Within hybrid DFT (HSE06), BaMgAl3 (space group I-4m2) (+1% uniaxial deformation along [100]) is found to have a cell volume per atom of 25.2 Å3/atom.